Calculated properties

- SnS2, 2D form: DFT-LDA formation energy -0.48 eV/atom